Calculated properties

## MoRhCo2 in P3m1, #156, (11-20) surface plane, slab thickness = 5.3 Å
hybrid DFT (HSE06) results
computed energy gap: 0.00 eV

## Mn2RuSn in F-43m, #216, (110) surface plane, slab thickness = 6.4 Å
hybrid DFT (HSE06) results
computed energy gap: 0.00 eV

## LaIn3Bi2 in C2/c, #15, (001) surface plane, slab thickness = 9.2 Å
WC results
computed energy gap: 0.00 eV

## Zr3In2Al in P4/mmm, #123, (110) surface plane, slab thickness = 4.4 Å
hybrid DFT (HSE06) results
computed energy gap: 0.00 eV

## HfSTe in P3m1, #156
HSE12s results
computed energy gap: 0.30 eV

## BaZn2Sb2 in Pnma, (010) surface, 4.5 Å film
hybrid DFT (HSE06) results
computed energy gap: 1.50 eV

## Pd2Ni6N in Fm-3m, #225, (111) surface plane, slab thickness = 16.9 Å
MGGAC results
computed energy gap: 0.00 eV

## Ba2AlSnAs in P21/m
DFT (PBEsol) results
computed energy gap: 0.00 eV

## RuPS in P21/c, #14, (001) surface plane, slab thickness = 5.4 Å
hybrid DFT (HSE06) results
computed energy gap: 0.37 eV

## Sr2Cu2CoO2Se2 in I4/mmm, #139, (100) surface plane, slab thickness = 3.9 Å
DFT (PBEsol) results
computed energy gap: 0.00 eV

## ScV2 in I4/mmm, #139
OFR2 results
computed energy gap: 0.00 eV

## Ti2NbIn in Cmcm
hybrid DFT (HSE06) results
computed energy gap: 0.00 eV

## Mg2Cd2HgS5 in Cm
HISS results
computed energy gap: 2.77 eV

## Hg2SeTe in Pmn21, #31, (100) surface plane, slab thickness = 4.5 Å
DFT-LDA results
computed energy gap: 1.17 eV

## BaFeP in P4/nmm, #129, (101) surface plane, slab thickness = 10.6 Å
BEEF-vdW results
computed energy gap: 0.00 eV

## Cr5NiS8 in P-1, (010) surface, 10.3 Å film
PBEsol+DMFT results
remark: not the ground state
computed energy gap: 0.00 eV